Computed values

Task: estimate the SevenNet-l3i5 (machine-learned potential) result for TiNi4SiO8 [F-43m, no. 216] (+1.6% uniaxial strain along [001]).
Answer: V/N 10.2 Å^3/atom

Q: What does SevenNet-0 (machine-learned potential) give for Zr7P4O8 [P-1, no. 2]?
A: The V/N is 16.5 Å^3/atom.